DFT results

We ran r2SCAN+rVV10 on Y2BaTe4 [Cmcm] and found that its mean Bader effective charge Q_B of Ba is 1.42 e, its mean Bader effective charge Q_B of Y is 1.87 e and its mean Bader effective charge Q_B of Te is -1.29 e. When SnHgI2 [R3m] is calculated with r2SCAN+rVV10, the mean Bader effective charge Q_B of Hg is -0.01 e, the mean Bader effective charge Q_B of Sn is 0.94 e and the mean Bader effective charge Q_B of I is -0.47 e. We ran DFT (r2SCAN) on PtIrSr2N [P4/mmm] and found that its mean Bader effective charge Q_B of Sr is 1.43 e, its mean Bader effective charge Q_B of Ir is -0.16 e, its mean Bader effective charge Q_B of Pt is -1.39 e and its mean Bader effective charge Q_B of N is -1.31 e. When NaCsH2 [P4/nmm] is calculated with DFT (r2SCAN), the mean Bader effective charge Q_B of Cs is 0.76 e, the mean Bader effective charge Q_B of Na is 0.82 e and the mean Bader effective charge Q_B of H is -0.79 e. When Ga3Pd4MgLa2 [P-4m2] is calculated with DFT (r2SCAN), the mean Bader effective charge Q_B of La is 1.57 e, the mean Bader effective charge Q_B of Mg is 1.48 e, the mean Bader effective charge Q_B of Pd is -1.18 e and the mean Bader effective charge Q_B of Ga is 0.02 e. When SnRhNiLaP [P4/nmm] is calculated with DFT (r2SCAN), the mean Bader effective charge Q_B of La is 1.54 e, the mean Bader effective charge Q_B of Ni is -0.53 e, the mean Bader effective charge Q_B of Rh is -0.30 e, the mean Bader effective charge Q_B of Sn is -0.10 e and the mean Bader effective charge Q_B of P is -0.61 e. We ran r2SCAN+rVV10 on AlBa3O [Pm-3m] and found that its mean Bader effective charge Q_B of Ba is 1.12 e, its mean Bader effective charge Q_B of Al is -1.87 e and its mean Bader effective charge Q_B of O is -1.49 e. When Zn2Gd2SbAsO2 [P4mm] is calculated with DFT (r2SCAN), the mean Bader effective charge Q_B of Gd is 2.04 e, the mean Bader effective charge Q_B of Zn is 0.43 e, the mean Bader effective charge Q_B of Sb is -1.00 e, the mean Bader effective charge Q_B of As is -1.19 e and the mean Bader effective charge Q_B of O is -1.38 e. We ran r2SCAN+U on FeAg2F8 [P-3m1] and found that its mean Bader effective charge Q_B of Ag is 1.35 e, its mean Bader effective charge Q_B of Fe is 2.22 e and its mean Bader effective charge Q_B of F is -0.62 e. When VMoB3 [Cmcm] is calculated with DFT (r2SCAN), the mean Bader effective charge Q_B of V is 1.32 e, the mean Bader effective charge Q_B of Mo is 0.71 e and the mean Bader effective charge Q_B of B is -0.68 e. We ran DFT (r2SCAN) on BaMg5Zn2 [Immm] and found that its mean Bader effective charge Q_B of Ba is 1.14 e, its mean Bader effective charge Q_B of Mg is 0.99 e and its mean Bader effective charge Q_B of Zn is -3.05 e. We ran DFT (r2SCAN) on CsH3 [Cmcm] and found that its mean Bader effective charge Q_B of Cs is 0.79 e and its mean Bader effective charge Q_B of H is -0.26 e. We ran DFT (r2SCAN) on NaInB2F8 [P-3] and found that its mean Bader effective charge Q_B of Na is 0.92 e, its mean Bader effective charge Q_B of In is 0.98 e, its mean Bader effective charge Q_B of B is 2.52 e and its mean Bader effective charge Q_B of F is -0.87 e. We ran r2SCAN+rVV10 on GaS [R3m] and found that its mean Bader effective charge Q_B of Ga is 0.88 e and its mean Bader effective charge Q_B of S is -0.88 e. When C10H14O3 [P21] is calculated with r2SCAN+rVV10, the mean Bader effective charge Q_B of C is 0.27 e, the mean Bader effective charge Q_B of H is 0.07 e and the mean Bader effective charge Q_B of O is -1.20 e. When AgK2RbF6 [P21/c] is calculated with DFT (r2SCAN), the mean Bader effective charge Q_B of Rb is 0.91 e, the mean Bader effective charge Q_B of K is 0.90 e, the mean Bader effective charge Q_B of Ag is 1.57 e and the mean Bader effective charge Q_B of F is -0.71 e. When Cr5Rh [P4/mmm] is calculated with DFT (r2SCAN), the mean Bader effective charge Q_B of Cr is 0.20 e and the mean Bader effective charge Q_B of Rh is -1.01 e. We ran DFT (r2SCAN) on ScZrCo4 [F-43m] and found that its mean Bader effective charge Q_B of Sc is 1.47 e, its mean Bader effective charge Q_B of Zr is 1.40 e and its mean Bader effective charge Q_B of Co is -0.72 e. When C26H24CoN2O12 [P-1] is calculated with r2SCAN+rVV10, the mean Bader effective charge Q_B of N is -1.33 e, the mean Bader effective charge Q_B of H is 0.32 e, the mean Bader effective charge Q_B of Co is 1.42 e, the mean Bader effective charge Q_B of C is 0.33 e and the mean Bader effective charge Q_B of O is -1.26 e. We ran r2SCAN+rVV10 on TbNd2Cs3Te6 [C2/m] and found that its mean Bader effective charge Q_B of Cs is 0.76 e, its mean Bader effective charge Q_B of Nd is 1.79 e, its mean Bader effective charge Q_B of Tb is 1.80 e and its mean Bader effective charge Q_B of Te is -1.27 e. When K3SiF7 [P4/mbm] is calculated with DFT (r2SCAN), the mean Bader effective charge Q_B of K is 0.91 e, the mean Bader effective charge Q_B of Si is 3.41 e and the mean Bader effective charge Q_B of F is -0.88 e. We ran DFT (r2SCAN) on ZrYSi [P4/nmm] and found that its mean Bader effective charge Q_B of Y is 1.59 e, its mean Bader effective charge Q_B of Zr is 0.64 e and its mean Bader effective charge Q_B of Si is -2.22 e. We ran DFT (r2SCAN) on Zr5Ge2Te2 [Cmce] and found that its mean Bader effective charge Q_B of Zr is 1.24 e, its mean Bader effective charge Q_B of Ge is -1.68 e and its mean Bader effective charge Q_B of Te is -1.41 e. We ran r2SCAN+rVV10 on LiBeInBr4 [P21/m] and found that its mean Bader effective charge Q_B of Li is 0.91 e, its mean Bader effective charge Q_B of Be is 1.68 e, its mean Bader effective charge Q_B of In is 0.78 e and its mean Bader effective charge Q_B of Br is -0.84 e. We ran r2SCAN+rVV10 on C4H6B12Cs2I12N2 [C2/m] and found that its mean Bader effective charge Q_B of Cs is 0.87 e, its mean Bader effective charge Q_B of B is 0.17 e, its mean Bader effective charge Q_B of C is 0.52 e, its mean Bader effective charge Q_B of N is -1.38 e, its mean Bader effective charge Q_B of H is 0.10 e and its mean Bader effective charge Q_B of I is -0.31 e. When ZnNi14Ti [P4/mmm] is calculated with DFT (r2SCAN), the mean Bader effective charge Q_B of Ti is 1.42 e, the mean Bader effective charge Q_B of Ni is -0.13 e and the mean Bader effective charge Q_B of Zn is 0.35 e. We ran DFT (r2SCAN) on ZnAgMg2Ba [I4mm] and found that its mean Bader effective charge Q_B of Ba is 1.19 e, its mean Bader effective charge Q_B of Mg is 1.17 e, its mean Bader effective charge Q_B of Ag is -1.84 e and its mean Bader effective charge Q_B of Zn is -1.69 e. When KTl2IrBr8 [P2/m] is calculated with r2SCAN+rVV10, the mean Bader effective charge Q_B of K is 0.85 e, the mean Bader effective charge Q_B of Tl is 0.80 e, the mean Bader effective charge Q_B of Ir is 0.77 e and the mean Bader effective charge Q_B of Br is -0.40 e. When AlCa3Sb3 [Cmce] is calculated with r2SCAN+rVV10, the mean Bader effective charge Q_B of Ca is 1.43 e, the mean Bader effective charge Q_B of Al is 1.62 e and the mean Bader effective charge Q_B of Sb is -1.97 e. When FeV10 [C2/m] is calculated with DFT (r2SCAN), the mean Bader effective charge Q_B of V is 0.12 e and the mean Bader effective charge Q_B of Fe is -1.24 e. We ran r2SCAN+rVV10 on Y5Al2Sb2 [Cmce] and found that its mean Bader effective charge Q_B of Y is 1.53 e, its mean Bader effective charge Q_B of Al is -1.93 e and its mean Bader effective charge Q_B of Sb is -1.90 e. We ran DFT (r2SCAN) on Al2Ag [P3m1] and found that its mean Bader effective charge Q_B of Ag is -0.74 e and its mean Bader effective charge Q_B of Al is 0.37 e.